DFT results

When a film with its surfaces parallel to the (100) planes of Zr-Au compound ZrAu₂ (approximately 7 Å thick, with Cu on the outermost Au sites) is calculated with HSE12s, the net magnetic moment is 0.19 μB per atom.